## 4H-SiC (P63mc), vacancy-fluorine pair (V_C–F_C), lowest formation energy configuration for each q
HSE06 results
remark: not checked against measurements
lowest principal value of the force dipole tensor at defect charge q = -1, Fermi level at the top of the valence band (positive when it dilates the crystal): -3.6 eV
intermediate principal value of the elastic dipole tensor (positive = expansive) for charge state -1, Fermi level at the VBM: 4.4 eV
maximum principal elastic dipole, charge -1, E_F − E_VBM = 0 (positive for expansion): 14.6 eV

## baddeleyite-type HfO2, silver interstitial (Ag_i), lowest formation energy configuration for each q
DD-r²SCAN results
remark: not checked against measurements
lowest principal value of the force dipole tensor at defect charge q = +3, Fermi level at the top of the valence band (positive when it dilates the crystal): 7.7 eV
intermediate principal value of the elastic dipole tensor (positive = expansive) for charge state +3, Fermi level at the VBM: 16.9 eV
maximum principal elastic dipole, charge +3, E_F − E_VBM = 0 (positive for expansion): 22.7 eV